First-principles data

Formula & Space group & Case & Theory & Remark & Result & expt. \\
\hline
SnS$_2$ (tin(IV) sulfide) & I4$_1$/amd, no. 141 & point defect Si$_{\mathrm{Sn}}$, 1 in 8 & LAK & doubtful: it includes the strain energy of another functional's geometry & substitutional energy 0.23 eV & - \\
ordered Ta$_{0.5}$Nb$_{0.5}$Zn & P4mm, no. 99 & - & HSE & - & density of states within about 0.4 eV of the Fermi energy 0.642 states/eV per atom; mixing energy relative to TaZn and NbZn in the P4/nmm structure -1.871 meV per atom & - \\
MgTa2Se4 & Pnnm & - & GGA-PBEsol & - & m$_h$* (harmonic average over directions) 0.697 m_e; polycrystalline shear modulus in the Voigt-Reuss-Hill approximation 48.48 GPa; isotropic Young's modulus in the Voigt–Reuss–Hill (VRH) scheme 121.0 GPa; Γ-point frequency of the computational cell's topmost phonon branch 337.2 cm⁻¹; ν$_H$ 0.248; polycrystalline longitudinal sound velocity 4.171 km/s & - \\
MoRh7 & Fm-3m & neutral Rh-on-Mo antisite, 32-atom cell, Mo-rich & r²SCAN & - & E$_{form}$ 0.68 eV & - \\
CsLaSTe & R3m & (11-20) surface, 8.9 Å film & HISS & - & E$_{vac}$ − E$_{CBM}$ 1.79 eV & - \\
SnWMoS6 & - & sheet & HSE12 & doubtful: the k-mesh, or the interpolation on it, may be too coarse & computed largest energy gap near the Fermi level 1.373 eV; computed energy gap between occupied and unoccupied states 1.373 eV & - \\
ordered Cd$_{0.8}$Zn$_{0.2}$Te (1 0 0) & I$\bar{4}$, no. 82 & 5.1 Å film & N12-SX & - & computed band gap 2.37 eV & Cd0.8Zn0.2Te (alloy, F-43m): optical gap = 1.57 eV (300 K, transmission cut-on energy, optical transmission) \\
HfZr$_2$PdNiCuAl$_3$ & Pm, no. 6 & - & BEEF-vdW & - & volume per atom 16.9 A^3/atom & - \\
MAX-phase chromium aluminium carbide & - & point defect Ir$_{\mathrm{Al}}$, 1 in 8 & OFR2 & doubtful: it includes the strain energy of another functional's geometry & substitutional energy -0.09 eV & - \\
HfZr3Sb2P2 & P3m1 & S substituting for P (next to 3 Hf and 3 Zr), 1 in 8 & rev-vdW-DF2 & - & density of states within about 0.4 eV of the Fermi energy 0.282 states/eV per atom & - \\
SrPdTe (11$\bar{2}$0) & P$\bar{6}$m2, no. 187 & 6.9 Å film & r²SCAN & - & average nearest-neighbor distance ⟨d$_{NN}$⟩ 2.820 angstrom; height difference between the highest and lowest nuclei in the film 5.025 angstrom; smallest interatomic separation 2.560 angstrom & - \\
HfAu$_5$ & C2/m, no. 12 & - & PET-OMAD-S (machine-learned potential) & - & volume per atom 17.5 A^3/atom & - \\